First-principles data

isolated Fe adatom on the bare InP(110) surface, with any surface reaction taken into account by r2SCAN+rVV10 (remark: this method missed its lab check; an atom lies within the surface; it reacts with the surface, and a lower structure may well be missing) -> binding energy relative to the free atom (positive = bound) 3.70 eV